DFT results

Crystal & Symmetry & Method & Result & expt. \\
\hline
MgCdSe$_{2}$ & #115 & DFT (r2SCAN) & density 4.44 g/cm³; ΔE vs. competing phases 5 meV/atom; cohesive energy E$_{c}$ 3.07 eV per atom & - \\
Sm$_{2}$Ga$_{2}$Te & #166 & rev-vdW-DF2 & density 7.49 g/cm³; ΔE vs. competing phases -61 meV/atom; DOS(E$_{F}$) 0.21 per eV per atom & - \\
Nb$_{4}$Co$_{2}$N & #227 & DFT (r2SCAN) & density 8.57 g/cm³; ΔE vs. competing phases -6 meV/atom; cohesive energy E$_{c}$ 6.24 eV per atom; DOS(E$_{F}$) 0.57 per eV per atom & - \\
Ca$_{2}$ZnP$_{2}$ & #36 & r²SCAN+rVV10 & density 3.18 g/cm³; ΔE vs. competing phases -62 meV/atom; cohesive energy E$_{c}$ 3.81 eV per atom & - \\
Mg$_{2}$ZnO$_{3}$ & #71 & r²SCAN+rVV10 & density 4.79 g/cm³; ΔE vs. competing phases 23 meV/atom; cohesive energy E$_{c}$ 4.86 eV per atom & - \\
Bi10Te3 & R-3m & DFT (r2SCAN) & density 8.87 g/cm³; ΔE vs. competing phases 113 meV/atom; cohesive energy E$_{c}$ 2.27 eV per atom; DOS(E$_{F}$) 0.12 per eV per atom & - \\
TiTa$_{5}$C$_{3}$ & #12 & DFT (r2SCAN) & density 13.18 g/cm³; ΔE vs. competing phases 115 meV/atom; cohesive energy E$_{c}$ 8.07 eV per atom; DOS(E$_{F}$) 0.42 per eV per atom & - \\
Ag$_{2}$PbS$_{3}$ & #14 & DFT (r2SCAN) & density 5.55 g/cm³; ΔE vs. competing phases 162 meV/atom; cohesive energy E$_{c}$ 3.03 eV per atom & - \\
La$_{5}$Hg$_{2}$ & #15 & DFT (r2SCAN) & density 7.96 g/cm³; ΔE vs. competing phases 29 meV/atom; cohesive energy E$_{c}$ 3.28 eV per atom; DOS(E$_{F}$) 0.99 per eV per atom & - \\
theta-Ni2Si & P63/mmc & DFT (PBEsol) & density 7.58 g/cm³; ΔE vs. competing phases 47 meV/atom; DOS(E$_{F}$) 0.58 per eV per atom & density = 7.91 g/cm³ (θ, hexagonal, high-temperature) \\
Ag$_{2}$ZnSnTe$_{3}$Se & #8 & r²SCAN+rVV10 & density 5.95 g/cm³; ΔE vs. competing phases 74 meV/atom; cohesive energy E$_{c}$ 2.97 eV per atom & - \\
In3GaP4 & P-43m & r²SCAN+rVV10 & density 4.07 g/cm³; ΔE vs. competing phases 351 meV/atom; cohesive energy E$_{c}$ 3.19 eV per atom & - \\
Hf$_{3}$ZrN$_{2}$ & #12 & DFT (r2SCAN) & density 11.52 g/cm³; ΔE vs. competing phases 9 meV/atom; cohesive energy E$_{c}$ 7.08 eV per atom; DOS(E$_{F}$) 0.73 per eV per atom & - \\
RbSnTe$_{3}$ & #2 & r²SCAN+rVV10 & density 4.87 g/cm³; ΔE vs. competing phases 37 meV/atom; cohesive energy E$_{c}$ 2.91 eV per atom & - \\
ErZnAsO & #129 & hybrid DFT (HSE06) & density 7.93 g/cm³; ΔE vs. competing phases -3 meV/atom & - \\
Y$_{11}$Pd$_{4}$Al$_{9}$ & #65 & DFT (r2SCAN) & density 5.04 g/cm³; ΔE vs. competing phases 13 meV/atom; cohesive energy E$_{c}$ 4.57 eV per atom; DOS(E$_{F}$) 0.46 per eV per atom & - \\